First-principles data

| Crystal | Space group | Functional | Result |
|---|---|---|---|
| MnP3 | Pnma | DFT (r2SCAN) | nearest-neighbour P–P distance 2.22 Å; dNN(Mn–P) 2.24 Å |
| BaLuF5 | C2/c | DFT (r2SCAN) | average electron effective mass 0.59 m0 |